Computed values

* Au₂Sn₄Sr₃ (space group C2/m): DFT (PBEsol) θ_D from elastic constants 202.2 K
* TaNbPt4Al10 (space group Cmmm): PET-OMat-S (machine-learned potential) θ_D from elastic constants 324.9 K
* Pt₃S₄Te₂ (space group C2/m): DFT (PBEsol) θ_D from elastic constants 229.2 K
* GaOSc₃ (space group Cmcm): DFT (r2SCAN) θ_D from elastic constants 535.6 K
* Mg₂NiY (space group Cmcm): DFT (PBEsol) θ_D from elastic constants 326.3 K
* C₃Hf₂V₂ (space group C2/m): DFT (PBEsol) θ_D from elastic constants 562.9 K
* GeSi₂Ta₃Ti₃ (space group P-62m): DFT (PBEsol) θ_D from elastic constants 412.8 K
* Zr2Ta2WC5 (space group C2/m): DFT (PBEsol) θ_D from elastic constants 621.8 K
* Hg₂S₃SeZn₂ (space group Pm): Stillinger-Weber (force field) θ_D from elastic constants 229.7 K
* KBaSb (space group P63/mmc): AM05 θ_D from elastic constants 176.7 K
* GaRh₅Y₆ (space group Immm): DFT (PBEsol) θ_D from elastic constants 271.7 K
* Na₃S₄Ta (space group I-42m): DFT (PBEsol) θ_D from elastic constants 158.6 K
* Sr3Au2Pb4 (space group C2/m): MACE-MPA-0 (machine-learned potential) θ_D from elastic constants 120.1 K
* In₃LiNa₂Nb₃Rh₃ (space group Imm2): hybrid DFT (HSE06) θ_D from elastic constants 357.9 K
* GeO₈SiZr₂ (space group I-4m2): DFT (PBEsol) θ_D from elastic constants 633.3 K
* Ag₂Ba₄O (space group P2₁/m): DFT (PBEsol) θ_D from elastic constants 121.7 K
* Ge₄Ni₃PtTi₄ (space group P-43m): hybrid DFT (HSE06) θ_D from elastic constants 447.7 K
* BiCuF₂S (space group Cmcm): DFT (PBEsol) θ_D from elastic constants 193.9 K
* SbSc₄Se₂Te (space group P2/m): DFT (PBEsol) θ_D from elastic constants 332.0 K
* InPd₄Sb₃ (space group Imm2): DFT (r2SCAN) θ_D from elastic constants 231.0 K
* PdSc₂Zr (space group P4/mmm): DFT (PBEsol) θ_D from elastic constants 327.9 K
* BaSr₂Zn (space group P4/mmm): DFT (PBEsol) θ_D from elastic constants 162.6 K
* Nb3Cr (space group C2/m): DFT (PBEsol) θ_D from elastic constants 256.9 K
* Co₂Ge₃ (space group C2/c): DFT (PBEsol) θ_D from elastic constants 392.5 K